Within r2SCAN, Y2CoVN4 (P21/c) (no spin) is found to have a cell volume per atom of 11.9 Å³ per atom.
Tl3FeI5 (Pmma) was studied in r2SCAN+U+rVV10, where its cell volume per atom equals 37.0 Å³ per atom.
MgSi7As2 (I-4m2) was studied in r2SCAN+rVV10, where its cell volume per atom equals 21.3 Å³ per atom.
Within PBEsol, W4CrCo6Si (R-3m) is found to have a cell volume per atom of 11.8 Å³ per atom.
Sc7Ni3P3S5 (Pm) was studied in r2SCAN, where its cell volume per atom equals 17.3 Å³ per atom.
Within r2SCAN, Ni3AlSn (P4/nmm) is found to have a cell volume per atom of 13.3 Å³ per atom.
Al2HfS5 (P-1) (no spin) was studied in r2SCAN+rVV10, where its cell volume per atom equals 20.3 Å³ per atom.
Within r2SCAN, Mg19SiN10S2 (P63/mmc) is found to have a cell volume per atom of 13.9 Å³ per atom.
Within r2SCAN+rVV10, Y3S5 (P21/c) is found to have a cell volume per atom of 21.4 Å³ per atom.
In2WN2 (P63/mmc) was studied in r2SCAN, where its cell volume per atom equals 15.4 Å³ per atom.
Mg2TaO4 (Pmma) was studied in r2SCAN, where its cell volume per atom equals 11.3 Å³ per atom.
Within r2SCAN, V2Cr2C3 (R-3m) is found to have a cell volume per atom of 9.5 Å³ per atom.
Within r2SCANh, Lu2MgTaO5N (P21) is found to have a cell volume per atom of 11.5 Å³ per atom.
Cr6C (C2/m) was studied in r2SCAN, where its cell volume per atom equals 11.5 Å³ per atom.
HfZr2O6 (Pca21) was studied in r2SCAN, where its cell volume per atom equals 11.3 Å³ per atom.
Within r2SCAN+rVV10, Al2Sn2O5 (P21) is found to have a cell volume per atom of 12.8 Å³ per atom.
PtSnO (P21) was studied in r2SCAN+rVV10, where its cell volume per atom equals 15.1 Å³ per atom.
Within HSEsol, Hg3AuSi2OF13 (P1) is found to have a cell volume per atom of 13.6 Å³ per atom.
Within r2SCAN+rVV10, Cu2RuTe3 (Pca21) is found to have a cell volume per atom of 20.2 Å³ per atom.
CuSeS (Pmn21) was studied in r2SCAN+rVV10, where its cell volume per atom equals 17.7 Å³ per atom.
Within r2SCAN, Mn2Ni2SiSb (I-42d) is found to have a cell volume per atom of 15.3 Å³ per atom.
Within r2SCAN+U, TiNb2O5 (P1) is found to have a cell volume per atom of 11.9 Å³ per atom.
CaAgBi (Pnma) was studied in r2SCAN+rVV10, where its cell volume per atom equals 26.1 Å³ per atom.
Cu3Nb2N3S (Pca21) was studied in r2SCAN+rVV10, where its cell volume per atom equals 12.8 Å³ per atom.
Within r2SCAN, Y9C (P63/mmc) is found to have a cell volume per atom of 30.5 Å³ per atom.
Within r2SCAN, MnScZrS4 (Imma) is found to have a cell volume per atom of 21.2 Å³ per atom.
Within r2SCAN, MnNi2Al2 (I4mm) is found to have a cell volume per atom of 12.5 Å³ per atom.
Within r2SCAN, Be3In2O4 (P-421m) is found to have a cell volume per atom of 12.0 Å³ per atom.
Bi2GeSe4 (R-3m) was studied in r2SCAN+D4, where its cell volume per atom equals 27.4 Å³ per atom.
Within r2SCAN+U, LiMn4FeW2O12 (P1) is found to have a cell volume per atom of 11.1 Å³ per atom.
Within r2SCAN, LaMg2H7 (P41212) is found to have a cell volume per atom of 9.6 Å³ per atom.
Within r2SCAN+rVV10, Fe3Zn3As4 (C2/m) is found to have a cell volume per atom of 15.8 Å³ per atom.